(2×2) phase of fcc-site O on Ir(111) at 1/4 ML coverage, Co atom (bonded to 7 C, and to Ir of the surface) of intact adsorbed CoCp(CO)2, coverage 0.98 per nm²; PBEsol ΔSCF on r2SCAN+rVV10 geometries (remark: not checked against measurements; at best metastable, as a reacted form is lower; a bond of the surface opens; less sure for a transition metal in a compound); core-level Co 2p3/2 binding-energy shift (relative to Co bonded to 7 C in gaseous CoCp(CO)2, after adding the adsorbate-free surface's work function): -1.68 eV
Si-terminated bare CoSi₂(111) surface (outermost trilayer Si-Co-Si), surface Co atom (bonded to 7 Si, and to Al of the adsorbate; 0.5 Å below the adsorbate-free surface's top heavy atom) beside reacted AlMeCl2 (split into AlCl2 (on Co) and CH3 (on Si)), coverage 0.91 per nm²; RPBE ΔSCF on r2SCAN+rVV10 geometries (remark: its lab check passed, but had no case like this; other products may be lower); ΔBE(Co 2p3/2) vs. the substrate peak: -0.07 eV